When hexagonal CaNi$_{4}$Zn (P-6m2, no. 187) is calculated with r2SCAN+rVV10, the bulk modulus is 130 GPa. We ran r2SCAN on orthorhombic Ag$_{2}$S$_{3}$ (Fdd2, no. 43) and found that its density is 4.39 g/cc, its energy relative to the most stable decomposition products is 85 meV per atom and its cohesion energy is 2.92 eV atom⁻¹. When a (100)-oriented surface of tetragonal Zn$_{2}$SnGeAs$_{4}$ (I-4, no. 82) is calculated with r2SCAN+rVV10, the surface energy per unit area is 0.9 J/m2. When neutral Vac$_{In}$ in tetragonal Cu$_{3}$InTe$_{4}$ (P-4m2, no. 115) is calculated with r2SCAN, the change in net magnetic moment per vacancy is 0.00 Bohr magnetons.